First-principles data

Calculations on PdNi3Ag2Sn2 (No. 6) (-0.75% (010) biaxial strain) with DFT-PBE yield a maximum first-shell Pd–neighbour separation r_max of 3.122 Å and a strain perpendicular to the (010) plane of 0.814 %.

With DFT-r2SCAN, we obtain for Pd4GeSi (No. 59) a maximum first-shell Pd–neighbour separation r_max of 2.903 Å.

Calculations on CoPdSi2 (No. 4) (-0.5% (001) biaxial strain) with DFT-PBE yield a maximum first-shell Pd–neighbour separation r_max of 2.886 Å and a strain perpendicular to the (001) plane of 0.688 %.

Calculations on TiPdSi2 (No. 26) (-1% (100) biaxial strain) with DFT-PBEsol yield a maximum first-shell Pd–neighbour separation r_max of 2.710 Å and a strain perpendicular to the (100) plane of 1.257 %.

With DFT-PBEsol, we obtain for PdNiSi2 (No. 11) (-0.75% (001) biaxial strain) a maximum first-shell Pd–neighbour separation r_max of 2.839 Å and a strain perpendicular to the (001) plane of 0.815 %.

Calculations on CoPdGe2 (Pmn21) (-1.5% uniaxial strain along [100]) with DFT-PBEsol yield a maximum first-shell Pd–neighbour separation r_max of 2.906 Å and a mean lateral strain ε_lat of 0.617 %.

With DFT-PBEsol, we obtain for PtPdGeSi (No. 6) (+3% (010) biaxial strain) a maximum first-shell Pd–neighbour separation r_max of 3.151 Å and a strain perpendicular to the (010) plane of -4.431 %.

With DFT-PBE, we obtain for BiPd (No. 36) a maximum first-shell Pd–neighbour separation r_max of 3.323 Å.

Calculations on Ti2TaPd3Ge3 (No. 38) (+3% (100) biaxial strain) with DFT-r2SCAN yield a maximum first-shell Pd–neighbour separation r_max of 3.169 Å and a strain perpendicular to the (100) plane of -3.669 %.

Calculations on PdNiGeSi (No. 25) with DFT-PBE yield a maximum first-shell Pd–neighbour separation r_max of 2.861 Å.

With DFT-PBEsol, we obtain for MnFe2PdNi2 (No. 8) (+2.4% (001) biaxial strain) a maximum first-shell Pd–neighbour separation r_max of 2.646 Å and a strain perpendicular to the (001) plane of -2.627 %.

With DFT-PBE, we obtain for Pd3Zn3Al2 (Pmm2) (at 6 GPa) a maximum first-shell Pd–neighbour separation r_max of 2.826 Å and a ΔV/V0 of -4.289 %.

Calculations on CoPd3Ni2 (No. 38) (+1% (001) biaxial strain) with DFT-PBEsol yield a maximum first-shell Pd–neighbour separation r_max of 2.695 Å and a strain perpendicular to the (001) plane of -0.948 %.

Calculations on Pt3Pd3GeSi2 (No. 38) (+2.4% (001) biaxial strain) with DFT-PBEsol yield a maximum first-shell Pd–neighbour separation r_max of 2.852 Å and a strain perpendicular to the (001) plane of -3.483 %.

Calculations on PdNi3GeSi3 (No. 6) (at p = 8 GPa) with DFT-PBE yield a maximum first-shell Pd–neighbour separation r_max of 2.768 Å and a ΔV/V0 of -4.586 %.

With PBE+D3(BJ), we obtain for PdPt3Te4 (No. 8) (+1% (010) biaxial strain) a maximum first-shell Pd–neighbour separation r_max of 2.722 Å and a strain perpendicular to the (010) plane of -0.963 %.

Calculations on PdAg3Cu2Sn2 (No. 6) (-0.5% (100) biaxial strain) with DFT-PBEsol yield a maximum first-shell Pd–neighbour separation r_max of 3.010 Å and a strain perpendicular to the (100) plane of 0.621 %.

With DFT-PBEsol, we obtain for PtPdTe2Se2 (No. 6) (uniaxial strain ∥ [010]: -1.2%) a maximum first-shell Pd–neighbour separation r_max of 2.674 Å and a mean lateral strain ε_lat of 0.424 %.

With DFT-PBEsol, we obtain for Co10Pd5Ni (No. 6) (uniaxial strain ∥ [001]: +2%) a maximum first-shell Pd–neighbour separation r_max of 2.685 Å and a mean lateral strain ε_lat of -0.513 %.

Calculations on PtPdSi (No. 38) (-0.8% (001) biaxial strain) with DFT-PBEsol yield a maximum first-shell Pd–neighbour separation r_max of 2.840 Å and a strain perpendicular to the (001) plane of 1.190 %.

Calculations on TiPdPt2Si3Ge (No. 6) (uniaxial strain ∥ [001]: -2.25%) with DFT-PBEsol yield a maximum first-shell Pd–neighbour separation r_max of 3.017 Å and a mean lateral strain ε_lat of 0.911 %.

With DFT-PBEsol, we obtain for PtPdGe2 (No. 11) (uniaxial strain ∥ [010]: +1.5%) a maximum first-shell Pd–neighbour separation r_max of 2.953 Å and a mean lateral strain ε_lat of -0.583 %.

Calculations on Pd2TeSe3 (No. 4) (-0.75% (010) biaxial strain) with DFT-PBEsol yield a maximum first-shell Pd–neighbour separation r_max of 2.674 Å and a strain perpendicular to the (010) plane of 0.926 %.

Calculations on HfPdSe4 (No. 10) (-1.5% (100) biaxial strain) with rev-vdW-DF2 yield a maximum first-shell Pd–neighbour separation r_max of 2.610 Å and a strain perpendicular to the (100) plane of 1.865 %.

With DFT-PBEsol, we obtain for MnFePd3Ni3 (No. 25) (uniaxial strain ∥ [001]: +2.4%) a maximum first-shell Pd–neighbour separation r_max of 2.678 Å and a mean lateral strain ε_lat of -0.863 %.

Calculations on Pd2SiGe (P21) with DFT-PBE (remark: doubtful) yield a maximum first-shell Pd–neighbour separation r_max of 3.147 Å.

Calculations on Co5Pd3 (Pm) (+1% biaxial strain in the (100) plane) with DFT-PBEsol yield a maximum first-shell Pd–neighbour separation r_max of 2.830 Å and a strain perpendicular to the (100) plane of -0.831 %.

Calculations on Pd8Ge3Si (Pmm2) with DFT-r2SCAN yield a maximum first-shell Pd–neighbour separation r_max of 2.919 Å.

With DFT-PBE, we obtain for CoPd2NiGe4 (No. 6) (-0.5% (001) biaxial strain) a maximum first-shell Pd–neighbour separation r_max of 2.936 Å and a strain perpendicular to the (001) plane of 0.521 %.